Simulation summary

Formula, System, Method, Remark, net magnetic moment (spin only) in charge state +1 [μ_B], "Distance from the H atom to its nearest bonded neighbor, N, in the +1 charge state [Å]", "Q(H) from IAO analysis, charge state +1 [e]"
interstitial H near the interface of nitrided SiO2 on 4H-SiC(11-20), "1.4 Å into the amorphous SiO2 from interface 1, bonded to 1 N at charge +1, bonded to 1 Si at charge -1", HSE06 hybrid DFT, one site in one model; its depth differs with its charge, 0.00, 1.026, 0.34